A surface Mo atom (bonded to 10 Mo, and to O of the adsorbate; 0.1 Å above the adsorbate-free surface's top heavy atom) beside intact adsorbed SiMe3(OEt) on uncovered (110) face of molybdenum (coverage 0.89 per nm²) was studied in r2SCAN on r2SCAN+rVV10 geometries, where its Bader atomic charge q(Mo) in the electronic ground state equals 0.16 e and its final-state Bader charge of Mo, including the core-hole charge equals -0.27 e.